## BaSeS (Cmcm), sheet, 3 layers
r2SCAN+D3(BJ) results
electron affinity χ: 3.36 eV

## SrLiAs(010) surface (Pnma, No. 62), 6.7 Å thick layer
BEEF-vdW results
electron affinity χ: 2.55 eV

## RbSr2TaO5 (Immm), (100) surface, 8.0 Å film
HSE12s results
electron affinity χ: 0.92 eV

## IrBaP(001) surface (Cmce, No. 64), 3.8 Å thick layer
r2SCAN+SOC results
electron affinity χ: 3.80 eV

## Hf3N4(11-20) surface (R-3m, No. 166), 8.5 Å thick layer
HSE12 results
electron affinity χ: 1.90 eV

## AlSiP3(001) surface (Pnma, No. 62), 9.1 Å thick layer
DFT-r2SCAN results
electron affinity χ: 4.91 eV

## scheelite-type MoCaO4(001) surface (I41/a, No. 88), 8.5 Å thick layer
WC results
electron affinity χ: 4.02 eV

## Hf3Ti2S10, sheet
vdW-DF results
electron affinity χ: 5.69 eV

## Tl2ZnSiTe4 (I-42m), (100) surface, 16.7 Å film
DFT (LDA) results
electron affinity χ: 4.99 eV

## ZnSiO3(010) surface (Pnc2, No. 30), 14.4 Å thick layer
HISS results
electron affinity χ: 2.70 eV

## HfS2, selenium-for-sulfur substitution (Se_S) in a sheet, 1 out of 24
DFT-r2SCAN results
electron affinity χ: 5.04 eV

## LiAs(001) surface (P21/c, No. 14), 9.4 Å thick layer
DFT-PBEsol results
electron affinity χ: 3.07 eV

## ordered Hg0.6Zn0.4Te(100) surface (Imm2, No. 44), 8.9 Å thick layer
MS-B86bl results
electron affinity χ: 3.90 eV

## In2AlN2As (Imm2), (100) surface, 3.7 Å film
rev-vdW-DF2 results
electron affinity χ: 3.67 eV

## AlIrF6(10-10) surface (R-3, No. 148), 7.1 Å thick layer
DFT (LDA) results
electron affinity χ: 6.74 eV

## TiZr2S6, neutral vacant zirconium site (Va_Zr) in a sheet, 27 atoms per supercell
DFT-PBEsol results
remark: doubtful
electron affinity χ: 5.47 eV